{"compound": "rock-salt calcium sulfide", "system": "under 2 GPa", "method": "DFT (LDA)", "m_e* [m₀]": 0.36}